DFT results

VN [#187], Rh in solid solution, rich limits set by the pure elements or spontaneous vacancies, ignoring other compounds
functional: RPBE on r2SCAN geometries
remark: the same calculation in r2SCAN missed its lab check; may not be converged with the cell's size; this route is in doubt
equilibrium activation energy Q for diffusion via N vacancies in the V-rich limit, measured from its lowest-energy site: 5.23 eV
Q (V_N mechanism, equilibrium, N-rich, from the most stable site): 11.07 eV

NbN [#187], Cd in solid solution, rich limits set by the pure elements or spontaneous vacancies, ignoring other compounds
functional: RPBE on r2SCAN geometries
remark: the same calculation in r2SCAN missed its lab check; a structure wasn't relaxed in its final electronic state; this route is in doubt
Q (V_N mechanism, equilibrium, Nb-rich, from the most stable site): 8.59 eV
Q (V_N mechanism, equilibrium, N-rich, from the most stable site): 14.32 eV